Computed values

Q: What does transition-state theory on ωB97M-V//r2SCAN+rVV10 give for methoxo(methyl)bis(methylcyclopentadienyl)hafnium adsorbed on amorphous SiO2 with 4.1 Si-CH3 per nm² (1.45 nm² cell) (remark: not checked against measurements; one patch of a glass that a learned potential made; the slab may have a lower form)?
A: The E_a(molecular desorption, 250 °C) in the Arrhenius rate law is 0.72 eV, the log10 of the first-order rate constant for molecular desorption in s⁻¹ at 150 °C is 9.7, the log10 of the first-order rate constant for molecular desorption in s⁻¹ at 250 °C is 11.4 and the log10 of the first-order rate constant for molecular desorption in s⁻¹ at 350 °C is 12.5.